crystal, functional, highest phonon frequency as q → 0 including the nonanalytic term [cm^-1], zone-centre longitudinal optic mode frequency [cm^-1], experimental value
rock-salt potassium fluoride, r2SCAN+D4, 327, 327, zone-centre LO phonon = 326 cm⁻¹ (cubic)